Computed values

crystal & symmetry & functional & calculated minimum vertical gap between the valence and conduction bands [eV] & crystal density [g/cm^3] & E$_{compound}$ − E$_{competing}$ phases [meV per atom] & measured \\
\hline
corundum-type In2O3 & R-3c & HSE & 2.78 & 7.27 & 26 & density 7.31 g/cm³ (rhombohedral); In2O3 (Ia-3): band gap 2.6 eV \\